Simulation summary

Q: What does HSE06-D3(BJ)//r2SCAN+rVV10 give for the reaction Cr(acac)* + F* + Hacac(g) → Cr(acac)2* + HF(g) at a top Cr atom (originally bonded to 5 F) on CrF3(01-12) at its fivefold site (1.27 nm² cell) (remark: not checked against measurements; a state may be metastable; crowded by its periodic images)?
A: The reaction energy for uptake of the ligand is -0.27 eV.

Task: estimate the ωB97M-V//r2SCAN+rVV10 result for the reaction GaBr2* + F* + SiBr4(g) → GaBr3* + SiFBr3(g) at a top Ga atom (originally bonded to 6 F) on GaF₃ (01-12) facet at its site of sixfold coordination (2.01 nm² surface cell) (remark: not checked against measurements; a state may be metastable).
Answer: reaction energy for uptake of the ligand 0.17 eV

Task: estimate the HSE06-D3(BJ)//r2SCAN+rVV10 result for the reaction ZrI3* + F* + SiI4(g) → ZrI4* + SiFI3(g) at the added Zr atom (originally bonded to 6 F) on β-ZrF₄(100) decorated with a single ZrF₄ unit (1.54 nm² surface cell) (remark: not checked against measurements).
Answer: reaction energy for uptake of the ligand 0.18 eV

Q: What does r2SCAN+rVV10 give for the reaction Ti(CF3COO)3* + CF3COOH(g) → Ti(CF3COO)4* + H* (on O) at a top Ti atom (originally bonded to 5 O) on bare anatase TiO₂(101) (1.55 nm² surface cell) (remark: not checked against measurements; a state may be metastable; the last uptake includes an O atom's return to its site)?
A: The reaction energy for uptake of the ligand is -1.49 eV.

Task: estimate the ωB97M-V//r2SCAN+rVV10 result for the reaction Mg(OCH3)* + F* + Si(CH3)3(OCH3)(g) → Mg(OCH3)2* + SiF(CH3)3(g) at a top Mg atom (originally bonded to 5 F) on MgF₂ surface with (110) orientation (1.58 nm² surface cell) (remark: not checked against measurements; a state may be metastable).
Answer: reaction energy for uptake of the ligand 0.14 eV

Q: What does r2SCAN+rVV10 give for the reaction HfH2* + F* + SiH4(g) → HfH3* + SiH3F(g) at a top Hf atom (originally bonded to 6 F) on amorphous HfOF₂ model (1.39 nm² surface cell) (remark: not checked against measurements; one site of one small amorphous model)?
A: The reaction energy for uptake of the ligand is 0.30 eV.

Task: estimate the RPBE//r2SCAN+rVV10 result for the reaction Co(CH3)* + F* + Al(CH3)3(g) → Co(CH3)2* + AlF(CH3)2(g) at a top Co atom (originally bonded to 5 F) on CoF₂ surface with (110) orientation (1.25 nm² surface cell) (remark: not checked against measurements; its electronic state is in doubt).
Answer: reaction energy for uptake of the ligand -0.08 eV

Q: What does RPBE//r2SCAN+rVV10 give for the reaction GaCl3(N2H4)* + N2H4(g) → GaCl3(N2H4)2* at a top Ga atom (originally bonded to 3 O) on clean β-Ga₂O₃(010) surface (1.37 nm² surface cell) (remark: not checked against measurements; a state may be metastable; the surface is metastable, as it has a lower form)?
A: The reaction energy for uptake of the ligand is 0.07 eV.

Q: What does RPBE//r2SCAN+rVV10 give for the reaction La(OH)* + Cl* + H2O(g) → La(OH)2* + HCl(g) at a top La atom (originally bonded to 8 Cl) on LaCl₃ surface with (10-10) orientation (1.96 nm² surface cell) (remark: not checked against measurements)?
A: The reaction energy for uptake of the ligand is 0.13 eV.

Q: What does RPBE//r2SCAN+rVV10 give for the reaction Al(OH)2* + F* + H2O(g) → Al(OH)3* + HF(g) at a top Al atom (originally bonded to 5 F) on 5-coordinate surface site on α-AlF₃(01-12) (1.92 nm² surface cell) (remark: not checked against measurements)?
A: The reaction energy for uptake of the ligand is 0.58 eV.

Task: estimate the RPBE//r2SCAN+rVV10 result for the reaction Sn* + N2H4(g) → Sn(N2H4)* at a top Sn atom (originally bonded to 6 F) on SnF4(001) (1.65 nm² cell) (remark: not checked against measurements).
Answer: reaction energy for uptake of the ligand -1.44 eV

Task: estimate the HSE06-D3(BJ)//r2SCAN+rVV10 result for the reaction Zr(OCH3)* + F* + Si(CH3)3(OCH3)(g) → Zr(OCH3)2* + SiF(CH3)3(g) at a top Zr atom (originally bonded to 6 F) on amorphous ZrF4 (1.39 nm² cell) (remark: not checked against measurements; one site of one small amorphous model).
Answer: reaction energy for uptake of the ligand -0.39 eV

Q: What does rev-vdW-DF2//r2SCAN+rVV10 give for the reaction Y* + F* + HCl(g) → YCl* + HF(g) at the added Y atom (originally bonded to 6 F) on YF₃(010) + 1 YF₃ unit (1.66 nm² surface cell) (remark: not checked against measurements)?
A: The reaction energy for uptake of the ligand is 0.11 eV.

Q: What does RPBE//r2SCAN+rVV10 give for the reaction HfH2* + F* + SiH4(g) → HfH3* + SiH3F(g) at a top Hf atom (originally bonded to 6 F; already out on the surface, 6.3 Å from its lattice site) on HfO₂(-111) (monoclinic, fluorinated surface, 18.3 F/nm²) (after surface restructuring, in a cell of 1.31 nm²) (remark: not checked against measurements; includes a rearrangement of the surface; the surface has many rebuilt forms, and lower ones may exist; the surface is metastable, as it has a lower form)?
A: The reaction energy for uptake of the ligand is 0.38 eV.

Task: estimate the RPBE//r2SCAN+rVV10 result for the reaction MgCl2(N2H4)* + N2H4(g) → MgCl2(N2H4)2* at a top Mg atom (originally bonded to 5 O) on bare MgO(100) (1.41 nm² cell) (remark: not checked against measurements; a state may be metastable).
Answer: reaction energy for uptake of the ligand -0.37 eV

Q: What does r2SCAN+rVV10 give for the reaction Co* + CF3COOH(g) → Co(CF3COO)* + H* (on O) at a top Co atom (originally bonded to 5 O) on unpassivated CoO(100) surface (1.42 nm² surface cell) (remark: not checked against measurements)?
A: The reaction energy for uptake of the ligand is -1.85 eV.

Q: What does RPBE//r2SCAN+rVV10 give for the reaction FeCl2* + PMe3(g) → FeCl2(PMe3)* at the added Fe atom (originally bonded to 4 Fe) on (110) surface of iron with one adatom (1.44 nm² surface cell) (remark: not checked against measurements; a ligand lies nearer to the terrace than to the adatom; a state may be metastable)?
A: The reaction energy for uptake of the ligand is -0.88 eV.

Q: What does ωB97M-V//r2SCAN+rVV10 give for the reaction Ga* + Cl* + HCOOH(g) → Ga(HCOO)* + HCl(g) at a top Ga atom (originally bonded to 3 N and 2 Cl) on GaN (0001) slab carrying 0.75 Cl per top Ga (1.05 nm² surface cell) (remark: not checked against measurements; the polar slab has an unscreened field)?
A: The reaction energy for uptake of the ligand is -0.71 eV.

Task: estimate the r2SCAN+rVV10 result for the reaction Mn(NMe3)* + NMe3(g) → Mn(NMe3)2* at a top Mn atom (originally bonded to 5 Cl) on MnCl2(10-14) (1.58 nm² cell) (remark: not checked against measurements; a state may be metastable).
Answer: reaction energy for uptake of the ligand -0.38 eV

Task: estimate the r2SCAN+rVV10 result for the reaction PbH* + F* + SiH4(g) → PbH2* + SiH3F(g) at a top Pb atom (originally bonded to 7 F) on β-PbF₂ (111) surface (1.35 nm² surface cell) (remark: not checked against measurements; a state may be metastable; may include a rearrangement of the surface).
Answer: reaction energy for uptake of the ligand 0.41 eV

Task: estimate the r2SCAN+rVV10 result for the reaction In(N2H4)* + N2H4(g) → In(N2H4)2* at a top In atom (originally bonded to 3 O and 3 F) on surface-fluorinated bixbyite In₂O₃(111) (F coverage: 3.4 atoms/nm²) (1.78 nm² surface cell) (remark: not checked against measurements; a state may be metastable).
Answer: reaction energy for uptake of the ligand 0.26 eV